Calculated properties

crystal & case & theory & remark & result \\
\hline
post-reactive complex for Si(OCH3)3(CH2CH2CH3) + Si(NH2)4 → Si(NH2)(OCH3)2(CH2CH2CH3) + Si(NH2)3(OCH3) (gas phase) & singlet; second reactant: a molecular model of an amino group; surface modeled: silicon nitride & PBE0-D3(BJ)//ωB97X-D3(BJ) & not checked against measurements & enthalpy minus the summed enthalpies of the isolated reactants, all at 298 K -35.9 kJ mol⁻¹ \\
hafnon (hafnium(IV) silicate) & Mo_Si & r2SCAN with HSE06 band edges & such peaks were too low in GaN & free-to-bound emission peak (radiative hole capture, initial q = 0) 2.72 eV \\
molybdenum (100) surface, bare before adsorption, with 5.1 × 10¹⁴ F atoms/cm² adsorbed & reaction F(g) → F(surface), A = 0.79 nm² per surface cell & RPBE//r2SCAN+rVV10 & r2SCAN+rVV10 missed its lab check; r2SCAN+rVV10's magnetism here may be an artefact & integral reaction energy at this coverage, averaged from zero coverage -4.98 eV \\
the reaction Ru(CH2CHCH2)2(cod)* + O* → Ru(cyclo[CCH2CH2CHCHCH2CH2CH])(CH2CHCH2)2* + OH* on Ru(0001) & cod: 1,5-cyclooctadiene & optB88-vdW//rev-vdW-DF2 & the same calculation in rev-vdW-DF2 missed its lab check & Ea relative to separately adsorbed reactants 1.46 eV \\